DFT results

With r2SCAN+rVV10, we obtain for a surface O atom (bonded to 2 H and Al; accepting an H bond from O, donating an H bond to O; 0.2 Å above the adsorbate-free surface's top heavy atom) beside reacted HBr (split into Br (on Al) and H (on O)) on hydroxyl-terminated alpha-Al2O3(1-102) with 4.1 terminal and 4.1 bridging OH groups per square nanometer (0.82 nm⁻² coverage) (remark: other products may be lower) a shortest bond length O-H of 0.97 Å, a longest bond length O-H of 1.04 Å, a bond length O-Al of 1.92 Å, a hydrogen-bond length from H to its acceptor (donated to O) of 1.50 Å and a hydrogen-bond length from H to its acceptor (accepted from O) of 2.30 Å.